Formula & Space group & Functional & R at λ = 450 nm [%] & R at λ = 550 nm [%] & R at λ = 633 nm [%] & R at λ = 650 nm [%] \\
\hline
Y5Ir2Ge & I4/mcm & r2SCAN & 48 & 51 & 52 & 52 \\
La$_2$Ni$_2$Ga & Immm, orthorhombic & r2SCAN & 56 & 57 & 58 & 57 \\
Hf$_3$Ti & Pmm2, orthorhombic & r2SCAN & 56 & 60 & 57 & 56 \\
Rh$_2$In$_5$ & C2/m, monoclinic & r2SCAN & 51 & 54 & 57 & 58 \\
La$_2$Pt$_3$Al$_4$Si$_2$ & Cmmm, orthorhombic & r2SCAN & 42 & 49 & 55 & 55 \\
Ba$_2$Au$_4$Ge$_3$As & P$\bar{4}$m2, tetragonal & r2SCAN & 48 & 46 & 51 & 53 \\
CaY3In4 & R-3m & r2SCAN & 65 & 61 & 58 & 58 \\
La$_3$CoSb & Pm$\bar{3}$m, cubic & r2SCAN+rVV10 & 44 & 43 & 38 & 39 \\